When a surface Hf atom (bonded to 6 O, and to 2 F of the adsorbate; 0.8 Å below the adsorbate-free surface's top heavy atom) beside the adsorbed product of the step WF5* → WF4* + F* (earlier: WF6 dissociates at its bond to F) on bare monoclinic HfO2(-111) (coverage 0.76 per nm²) is calculated with PBEsol ΔSCF on r2SCAN+rVV10 geometries (remark: its lab check passed, but had no case like this; its calibration, in a metal, may not carry over; the product may have lower forms; less sure for a transition metal in a compound), the Hf 4f7/2 BE (vs. E_vac of the adsorbate-free surface, one-point calibration to experiment) is 21.68 eV.